| Compound | Space group | Functional | Result |
|---|---|---|---|
| tychite (Na₆Mg₂(CO₃)₄(SO₄)) | - | r2SCAN | root-mean-square displacement of Na along one axis at 0 K 0.068 angstrom; root-mean-square displacement of Mg along one axis at 0 K 0.052 angstrom; root-mean-square displacement of C along one axis at 0 K 0.051 angstrom; root-mean-square displacement of S along one axis at 0 K 0.047 angstrom; root-mean-square displacement of O along one axis at 0 K 0.063 angstrom |
| orthorhombic F1 Nb1 O4 Zr1 | P222₁ | r2SCAN | root-mean-square displacement of Zr along one axis at 0 K 0.034 angstrom; root-mean-square displacement of Nb along one axis at 0 K 0.033 angstrom; root-mean-square displacement of O along one axis at 0 K 0.061 angstrom; root-mean-square displacement of F along one axis at 0 K 0.068 angstrom |